DFT results

According to DFT-r2SCAN, an In atom (neighbours O at 2.09, 2.11, 2.17, 2.19 and 2.24 Å; nearest metal Ga at 2.93 Å; 2.75 Å from the defect) at interstitial H (charge 0; as H on metal; nearest metals Zn at 1.7 Å, Ga at 2.4 Å, In at 2.7 Å, Zn at 2.8 Å and Ga at 2.9 Å) in amorphous InGaZnO4 (remark: a learned potential made the glass; the structure isn't a minimum in HSE06; this form is never the stable one in HSE06) has a s contribution to the local spin moment in the PAW sphere of -0.002 electrons, a p-orbital spin population in the atom's PAW sphere of -0.002 electrons and a local d spin magnetization in the PAW sphere of -0.001 electrons.
According to ωB97M-V/C-PCM//B3LYP-D4, Si–N bond cleavage by aqueous OH⁻ in the silicon nitride cluster model Si(NH2)(OH)2-NHSiH3 (associative pathway, 3 additional explicit waters, etchant concentration 1 mol/L) (remark: this method missed its lab check; probably overstates the barrier, as another protonated group would leave first; ωB97M-V's Si-N barriers are far below those from measured etch rates) has a ΔG‡ at 25 °C (maximum rise in G from the reactants or any prior minimum) of 55.5 kJ mol⁻¹ and a log10 of the Eyring rate constant per bond (s⁻¹) at 25 °C and 1 M etchant of 3.1.
At the DFT (LDA) level, rutile TiO2 with 2 Al for Ti and 1 O vacancy in 16 formula units (lowest arrangement found, (110) film strained 50% of the way to the lattice of MoO2, space group Cm, the ideal rutile cell's axes a ≤ b) (remark: the same calculation in r2SCAN+rVV10 missed its lab check; the rutile cell can't hold a distortion that may lower it; for one orientation of the dopants; the cell is polar, so this may be a frozen ferroelectric's response; r2SCAN+rVV10 missed a lab check of how strain shifts anatase's soft mode; undoped rutile TiO2 comes out much too soft) shows a frequency of the soft mode polarized along a of 70 cm-1, a soft-mode frequency (E ∥ b) of 70 cm-1, a soft-mode frequency (E ∥ c) of 74 cm-1, a fraction of the a-axis ionic permittivity due to the soft mode of 0.34, a fraction of the b-axis ionic permittivity due to the soft mode of 0.34 and a fractional soft-mode contribution to ε_ion along c of 0.51.
According to PBEsol on r2SCAN+rVV10 geometries, rutile TiO2 with 2 Zr for Ti in 8 formula units (one quasi-random cell, stress-free, space group P1, the ideal rutile cell's axes a ≤ b) (remark: not checked against measurements) has an avg. Ti Born effective charge (BEC, aa component) of 5.90 e, a ⟨Z*_bb⟩ of Ti of 5.91 e, an average dynamical effective charge of titanium in the c direction of 7.16 e, an avg. Zr Born effective charge (BEC, aa component) of 5.84 e, a ⟨Z*_bb⟩ of Zr of 5.82 e and an average dynamical effective charge of zirconium in the c direction of 7.22 e.